Calculated properties

When Pm-3m MgPd(110) on Fddd TiSi2(010) is calculated with r²SCAN+rVV10, the interfacial work of separation is 2.41 J/m², the shortest nearest-neighbour distance across the interface is 2.31 angstrom and the junction contact potential is -0.114 eV.
When P2/c ZnWO4(010) on P41212 TeO2(101) is calculated with r²SCAN+rVV10, the interfacial work of separation is 0.583 J/m², the shortest nearest-neighbour distance across the interface is 2.19 angstrom and the interface dipole barrier is 0.509 eV.
We ran r²SCAN+rVV10 on rhombohedral AlF3(10-14) covered by bcc Ta(110), fit 2 (remark: this method failed a lab check: work of separation) and found that its interfacial work of separation is 0.969 J/m².
We ran r²SCAN+rVV10 on Fm-3m Pd(111) on P-3m1 CaZn2P2(0001) (remark: this method failed a lab check: work of separation) and found that its interfacial work of separation is 2.19 J/m².
When monoclinic MgWO4(110) covered by cubic YbHg(110) is calculated with r²SCAN+rVV10 (remark: this method failed a lab check: work of separation), the interfacial work of separation is 1.75 J/m².
When hexagonal CuAlO2(10-10) covered by orthorhombic RuP2(101), fit 2 is calculated with r²SCAN+rVV10, the interfacial work of separation is 1.00 J/m², the shortest nearest-neighbour distance across the interface is 1.88 angstrom and the interface dipole barrier is 0.582 eV.
When rhombohedral NdAlO3(0001) covered by fcc Pt(111) is calculated with r²SCAN+rVV10 (remark: this method failed a lab check: work of separation), the interfacial work of separation is 1.21 J/m².
We ran r²SCAN+rVV10 on hexagonal YCuO2(11-20) covered by monoclinic Al2O3(100) and found that its interfacial work of separation is 1.10 J/m², its shortest nearest-neighbour distance across the interface is 1.91 angstrom and its interface dipole barrier is 0.966 eV.
When tetragonal ScVO4(101) covered by fcc Cu(111) is calculated with r²SCAN+rVV10 (remark: this method failed a lab check: work of separation), the interfacial work of separation is 0.862 J/m².
When orthorhombic Sr3Sn2O7(100) covered by tetragonal BaWO4(001) is calculated with r²SCAN+rVV10, the interfacial work of separation is 0.906 J/m², the shortest nearest-neighbour distance across the interface is 2.44 angstrom and the interface dipole barrier is 1.46 eV.
We ran r²SCAN+rVV10 on Fm-3m VN(100) on P21/c MoO2(100), fit 4 and found that its interfacial work of separation is 1.68 J/m², its shortest nearest-neighbour distance across the interface is 1.97 angstrom and its junction contact potential is -0.513 eV.
When I41md NbP(103) on Pnma ThSe2(001) is calculated with r²SCAN+rVV10 (remark: this method failed a lab check: work of separation), the interfacial work of separation is 1.20 J/m².
We ran r²SCAN+rVV10 on fluorite ThO2(111) covered by xenotime TbPO4(100) and found that its interfacial work of separation is 0.883 J/m², its shortest nearest-neighbour distance across the interface is 2.31 angstrom and its interface dipole barrier is 1.31 eV.
When tetragonal BaSrTi2O6(110) [perovskite (100)] covered by hexagonal AuSn(10-10) is calculated with r²SCAN+rVV10 (remark: this method failed a lab check: work of separation), the interfacial work of separation is 0.723 J/m².
When Ta2C(01−11) (anti-CdI2 structure) with a Cr(110) overlayer is calculated with r²SCAN+rVV10, the interfacial work of separation is 3.93 J/m², the adhesion energy Wad (capped at twice the metal's surface energy) is 3.93 J/m², the contact angle is 75.3 ° and the metal–substrate distance is 2.15 angstrom.
When Pm-3m YZn(110) on R-3m KLaTe2(10-14) is calculated with r²SCAN+rVV10 (remark: this method failed a lab check: work of separation), the interfacial work of separation is 1.11 J/m².
We ran r²SCAN+rVV10 on Ti2N(110) (anti-rutile structure) with a Zr(0001) overlayer and found that its interfacial work of separation is 3.62 J/m², its adhesion energy Wad (capped at twice the metal's surface energy) is 3.62 J/m², its contact angle is 31.1 ° and its metal–substrate distance is 1.77 angstrom.
We ran r²SCAN+rVV10 on orthorhombic GeSe(100) covered by cubic Ni3Ge(110) (remark: this method failed a lab check: work of separation) and found that its interfacial work of separation is 2.71 J/m².
We ran r²SCAN+rVV10 on ilmenite-type CaSnO3(01-12) covered by orthorhombic Ru2Si(001), fit 2 (remark: this method failed a lab check: work of separation) and found that its interfacial work of separation is 1.71 J/m².
When Pmc21 AlInN2(110) [wurtzite (10-10)] on Pc Ag2ZnSiS4(010) is calculated with r²SCAN+rVV10, the interfacial work of separation is 1.23 J/m², the shortest nearest-neighbour distance across the interface is 1.72 angstrom and the interface dipole barrier is -1.01 eV.
We ran r²SCAN+rVV10 on Fm-3m TaN(100) on R-3m Sb2Te3(0001) (remark: this method failed a lab check: work of separation) and found that its interfacial work of separation is 0.820 J/m².
When cubic TiN(100) covered by hexagonal Nb2GaC(0001) is calculated with r²SCAN+rVV10, the interfacial work of separation is 2.98 J/m², the shortest nearest-neighbour distance across the interface is 2.21 angstrom and the junction contact potential is 2.08 eV.
When rhombohedral NaLuS2(0001) covered by trigonal CuScS2(11-20) is calculated with r²SCAN+rVV10, the interfacial work of separation is 0.566 J/m², the shortest nearest-neighbour distance across the interface is 2.53 angstrom and the interface dipole barrier is 2.28 eV.
We ran r²SCAN+rVV10 on β-Mo2N(001) covered by TaN(10-10) [P-6m2] and found that its interfacial work of separation is 4.45 J/m², its shortest nearest-neighbour distance across the interface is 2.04 angstrom and its junction contact potential is 1.67 eV.
When rhombohedral KErTe2(10-11) covered by α-Ge3N4(10-10) is calculated with r²SCAN+rVV10, the interfacial work of separation is 0.909 J/m², the shortest nearest-neighbour distance across the interface is 2.26 angstrom and the interface dipole barrier is 1.46 eV.
We ran r²SCAN+rVV10 on hexagonal InGaO3(0001) covered by hexagonal ZnO(0001)A and found that its interfacial work of separation is 1.79 J/m², its shortest nearest-neighbour distance across the interface is 1.80 angstrom and its interface dipole barrier is -0.118 eV.
When orthorhombic Rh2S3(100) covered by tetragonal PrSF(001) is calculated with r²SCAN+rVV10, the interfacial work of separation is 0.422 J/m², the shortest nearest-neighbour distance across the interface is 2.60 angstrom and the interface dipole barrier is -0.0940 eV.
We ran r²SCAN+rVV10 on Fm-3m Ag(100) on I4/mmm Bi2O2Se(101), fit 2 (remark: this method failed a lab check: work of separation) and found that its interfacial work of separation is 0.767 J/m².
When monoclinic TaON(100) covered by cubic Cs2TeCl6(100) is calculated with r²SCAN+rVV10, the interfacial work of separation is 0.283 J/m², the shortest nearest-neighbour distance across the interface is 2.80 angstrom and the interface dipole barrier is -2.62 eV.
When orthorhombic GdAlO3(100) covered by cubic Lu2O3(110) is calculated with r²SCAN+rVV10, the interfacial work of separation is 2.03 J/m², the shortest nearest-neighbour distance across the interface is 2.12 angstrom and the interface dipole barrier is -1.01 eV.
We ran r²SCAN+rVV10 on cubic PbSe(100) covered by cubic SnTe(100) and found that its interfacial work of separation is 0.704 J/m², its shortest nearest-neighbour distance across the interface is 3.03 angstrom and its interface dipole barrier is 0.315 eV.
When tetragonal BaTiO3(100) covered by cubic BaS(100) is calculated with r²SCAN+rVV10, the interfacial work of separation is 0.738 J/m², the shortest nearest-neighbour distance across the interface is 2.37 angstrom and the interface dipole barrier is -1.08 eV.